spin-polarized r²SCAN+rVV10 on geometries relaxed without spin predicts that a (001)-oriented polar orthorhombic Hf$_{0.5}$Zr$_{0.5}$O$_2$ film (space group Pca2_1) between two short-circuited RuAl(110) electrodes (8 cation planes thick, ordered alloy, CsCl-type RuAl strained to the film, abrupt single-domain model, polarization referenced to cubic fluorite, 1/2 H added per outermost cation at the top interface, P pointing toward the top interface) (remark: not checked against measurements; includes any change in the interface's reconstruction) has an energy change from the stoichiometric interface, relative to H$_2$ at 0 K, uncorrected of -0.59 eV per H added.